According to PBEsol+D3, ordered Ga0.4Al0.6P0.6As0.4 in R3m (ε_biax = -0.75% in the (0001) plane) has a direction-averaged hole mass m_h (harmonic mean) of 0.236 m_0.
According to r²SCAN, KScHf2O6 in Amm2 has a direction-averaged hole mass m_h (harmonic mean) of 1.811 m_0.
At the r2SCAN+rVV10 level, In2TeSe in R3m shows a direction-averaged hole mass m_h (harmonic mean) of 0.130 m_0.
According to GGA-PBEsol, ilmenite-type manganese metagermanate in R-3 (remark: doubtful) has a direction-averaged hole mass m_h (harmonic mean) of 2.410 m_0.
According to GGA-PBEsol, YScTa2O8 in P2 (remark: doubtful) has a direction-averaged hole mass m_h (harmonic mean) of 2.857 m_0.
At the r²SCAN level, LaBiAl2O6 in R32 shows a direction-averaged hole mass m_h (harmonic mean) of 1.872 m_0.
At the GGA-PBEsol level, InAlPAs in P3m1 shows a direction-averaged hole mass m_h (harmonic mean) of 0.177 m_0, a G_Hill of 33.61 GPa, a Young's modulus E in the Hill approximation of 86.65 GPa, an elastic tensor component C11 of 116.0 GPa and an elastic tensor component C12 of 48.40 GPa.
At the PW91 level, an atomically thin sheet of bismuth telluroiodide shows a direction-averaged hole mass m_h (harmonic mean) of 0.824 m_0 and an in-plane ⟨Y_2D⟩ of 25.08 N/m.
According to LDA, Sr3Si2P4 in C2/c (fixed Sr3Si2As4 cell) has a direction-averaged hole mass m_h (harmonic mean) of 1.406 m_0.
At the GGA-PBEsol level, LuYAl2O6 in P4/mmm (at a pressure of 4 GPa) shows a direction-averaged hole mass m_h (harmonic mean) of 0.720 m_0.
At the GGA-PBEsol level, TiGeSiO6 in P2 (ε_biax = -3% in the (001) plane) (remark: doubtful) shows a direction-averaged hole mass m_h (harmonic mean) of 2.515 m_0.
At the vdW-DF-cx level, strontium lanthanum gallate in I4mm shows a direction-averaged hole mass m_h (harmonic mean) of 2.314 m_0.
According to revPBE, an atomically thin sheet of lead selenide (uniaxial strain of +1% in the sheet plane, transverse to the shortest primitive vector) has a direction-averaged hole mass m_h (harmonic mean) of 0.125 m_0.
Experiment gives unstrained TiO2 (anatase, I41/amd) a hole mass of 0.8 m_e (298 K). According to GFN1-xTB (tight binding), rutile titanium dioxide (ε_biax = +3% in the (001) plane) has a direction-averaged hole mass m_h (harmonic mean) of 0.901 m_0, an E_strained − E_unstrained of 10.97 meV/atom and a ⟨σ_∥⟩ (tension positive) of 5.912 GPa.
According to PW91, YTaO4 in P-4m2 (remark: doubtful) has a direction-averaged hole mass m_h (harmonic mean) of 1.362 m_0.
According to GGA-PBE, CdZn4O5 in R3m (remark: doubtful: the gap is so narrow that the bands may be inverted) has a direction-averaged hole mass m_h (harmonic mean) of 0.298 m_0.